Computed values

Q: What does DFT-PBEsol give for tetragonal GeBiSbSe4 (I-4m2, no. 119) (at 8 GPa)?
A: The cell parameter a is 5.523 Å, the lattice parameter c is 10.70 Å, the ρ is 7.316 g/cc, the nearest-neighbor distance averaged over all atoms is 2.697 Å, the distance from germanium to the closest atom in its first coordination shell is 2.613 Å and the longest Ge bond length in the first coordination shell is 2.770 Å.

Q: What does DFT-r2SCAN give for tetragonal CoNi4Si10 (I4/m, no. 87)?
A: The V/N is 12.8 Å³/atom.

Q: What does AM05 give for trigonal RhCo2Ag (P3m1, no. 156)?
A: The V/N is 12.9 Å³/atom.

Task: estimate the DFT-PBE result for tetragonal HfZr2NbO8 (P-4m2, no. 115) (at 12 GPa).
Answer: V/N 10.6 Å³/atom

Task: estimate the DFT (LDA) result for W3ReS6Se2 (P3m1).
Answer: net magnetization 0.00 Bohr magnetons per atom

Q: What does PET-OMat-S (machine-learned potential) give for rhombohedral Ga2SbAs (R3m, no. 160)?
A: The V/N is 26.9 Å³/atom.

Task: estimate the DFT-PBEsol result for SrAl4 (I4/mmm) (+3% biaxial strain in the (110) plane, other dimensions held).
Answer: nearest-neighbor distance averaged over all atoms 2.840 Å, distance from aluminum to the closest atom in its first coordination shell 2.683 Å and longest Al bond length in the first coordination shell 2.719 Å

Q: What does DFT-r2SCAN give for In6AlAs7 (Cm)?
A: The formation energy per atom is -0.42 eV atom⁻¹.